First-principles data

Task: estimate the r²SCAN+rVV10 result for a single Co adatom at an A step (with a square microfacet) of Mg(0001) (remark: this method missed its lab check on barriers; the adatom is metastable, as it's lower once it enters or rearranges the surface).
Answer: terrace migration energy for hopping, upper terrace 0.085 eV, hop barrier for an adatom attached at the step's foot, moving along the step 0.561 eV, hopping barrier for interlayer transport down the step, measured from the upper-edge site 0.485 eV, additional step-edge barrier for hopping down, taken as descent saddle energy minus terrace saddle energy 0.304 eV, E_a for step descent by exchange (initial state at the upper step edge) 0.006 eV and ΔE_ES for the exchange mechanism, E_TS(descent) − E_TS(terrace) -0.175 eV

Q: What does r²SCAN give for a Zn atom (bonded to 4 O; 3.29 Å from the defect) at an O vacancy with one H 2.7 Å away (charge -1; as H on metal; the missing O was bonded to 1 Ga and 2 Zn; the metals nearest to the vacant site are Ga at 1.4 Å, Zn at 1.8 Å, Ga at 2.9 Å, Zn at 3.4 Å and Ga at 3.7 Å) in a-InGaZnO4 at a low density of 5.53 g/cm³ (remark: such values missed their lab check; a learned potential made the glass; metals trap two of the electrons, and in HSE06 such forms are almost never as stable as charge +1)?
A: The ⁶⁷Zn quadrupole coupling constant (C_Q) is 28.8 MHz and the asymmetry η_Q of the quadrupole coupling tensor is 0.73.

Task: estimate the rev-vdW-DF2 result for an ordered monolayer of the phosphonic acid C8H19O3P (R-PO(OH)2 → RPO3H* + ½ H2, R = octyl) on clean θ-TaN(0001) (Ta-terminated) (grafting density 3.36 molecules/nm², 1 per simulation cell) (remark: this kind of calculation missed its lab check; a packing that reacted further is lower, so the layer may not last).
Answer: monolayer thickness (top atom of the uncoated surface to top atom of the molecules, excluding H) 9.4 Å

Task: estimate the r²SCAN result for heavily doped AlP (F-43m) with 1.56% substitution of P by Ge ([Ge] = 3.8×10²⁰ cm⁻³) (ordered array of charge-neutral dopants, undoped r2SCAN cell parameters, dopant point group 3m) (remark: not checked against measurements; another form is close in energy, and other methods may prefer it).
Answer: average first-shell distance around germanium 2.462 Å, d_min(Ge–NN) 2.423 Å, largest first-shell Ge–neighbor separation 2.578 Å, displacement Δr of Ge relative to the host lattice site 0.11 Å, net magnetisation per impurity atom 1 μ_B and average nearest-neighbor distance of the replaced atom in the undoped crystal 2.372 Å

Task: estimate the r²SCAN on HSE06 geometries result for the Li_Mg-B_Mg complex in B1 MgO (charge -1, spin 1/2, about Cs symmetry, nucleus: O with 5 Mg at 1.96 to 2.05 Å, 2.75 Å from the atom with the most spin).
Answer: e²qQ/h for ¹⁷O 1.52 MHz and site spin magnetisation (Voronoi-cell integration) 0.042 electrons

Q: What does HSE06 give for the S_O defect in monoclinic ZrO2 (charge +3, spin 1/2, on the O site with 3 Zr at a mean 2.09 Å, about C1 symmetry, nucleus: O with 4 Zr at 2.07 to 2.30 Å, 2.61 Å from the atom with the most spin) (remark: this charge is never the stable one)?
A: The isotropic part of the ¹⁷O hyperfine tensor is -4.84 MHz, the uniaxial hyperfine constant b of the oxygen-17 nucleus (A∥ = a + 2b) is -2.59 MHz, the e²qQ/h for ¹⁷O is -1.32 MHz, the asymmetry of the EFG tensor is 0.44, the site spin magnetisation (Voronoi-cell integration) is 0.015 electrons and the l = 0 projected spin population in the atom's PAW sphere is 0.001 electrons.

Q: What does r²SCAN give for the V_Si-P_Si complex in HfSiO4 (#141) (charge 0, C1 symmetry, atom: the defect's O, with 1 O and 2 Hf as neighbours)?
A: The Einstein wavenumber ν̃_E in the stiffest direction with the remaining atoms held fixed is 853 1/cm, the middle principal Einstein frequency of the atom with the rest of the lattice held fixed is 501 1/cm and the ν̃_E (softest axis, all other atoms fixed) is 264 1/cm.

Task: estimate the r²SCAN on HSE06 geometries result for Al on Zr's site next to interstitial H in HfZrO4 (Pc) (polar orthorhombic phase, Hf and Zr in alternate (001) planes, charge +1, spin 1/2, about C1 symmetry, nucleus: O with 1 Zr at 2.04 Å, 1 Hf at 2.11 Å and 1 O at 2.28 Å, with the most spin) (remark: a lower, rearranged state exists).
Answer: e²qQ/h for ¹⁷O -9.32 MHz and site spin magnetisation (Voronoi-cell integration) 0.564 electrons

Task: estimate the RPBE//r²SCAN+rVV10 result for the etch step *InF + F2(g) → *InF-F + F (on 1 P), where F is shared with In (F2 splitting its F-F bond; once the site has reacted with 1 F2) on pristine InP(110) surface (periodic surface cell, 1.47 nm² in area) (remark: not checked against measurements; a barrierless path may exist; a higher saddle may lie on the way; a lower path may exist; the saddle covers only a later part of the step; the saddle covers only part of the step).
Answer: backward reaction barrier 0.01 eV

Q: What does HSE06 give for the V_La-Hf_Al complex in rhombohedral LaAlO3 (minimum-energy configuration at every charge state) (remark: rough, as the host's stress is far from linear; not checked against measurements)?
A: The formation energy change ΔE_form at the VBM for defect charge -2 and a -1.5% hydrostatic change in cell volume is 263 meV, the formation energy change ΔE_form at the VBM for defect charge -2 and a +1.5% hydrostatic change in cell volume is -254 meV, the change in defect formation energy at +2% biaxial strain in the (001) plane for charge state -2, with the Fermi level at the VBM is -627 meV, the E_form(ε = -1%) − E_form(ε = 0), uniaxial σ ∥ [100], q = -2, E_F = E_V, lowest-energy orientation is -140 meV and the E_form(ε = +1%) − E_form(ε = 0), uniaxial σ ∥ [100], q = -2, E_F = E_V, lowest-energy orientation is -158 meV.

Q: What does ωB97M-V//r²SCAN+rVV10 give for the reaction Ti* + 4 F* + HCOOH(g) → Ti vacancy + TiF3(HCOO)(g) + HF(g) at a top Ti atom (originally bonded to 4 O and 2 F) on fluorinated anatase TiO2(101), with 10.3 F per nm² (periodic surface cell, 1.16 nm² in area) (remark: r2SCAN+rVV10 missed its lab check on which materials etch)?
A: The energy of the overall reaction per atom removed is 4.00 eV.

Q: What does rev-vdW-DF2//r²SCAN+rVV10 give for the etch step CH2F2(g) → CH2F (on 1 Hf and 1 O) + F (on 2 Hf), with the surface's Hf-O parted (CH2F2 breaking its C-F bond) on bare monoclinic HfO2(001) (1.06 nm² cell) (remark: not checked against measurements; the surface is metastable, as it has a lower form)?
A: The forward activation barrier starting from the adsorbed reactant is 0.98 eV, the transition state energy with respect to the separated reactants is 0.37 eV and the backward reaction barrier is 3.42 eV.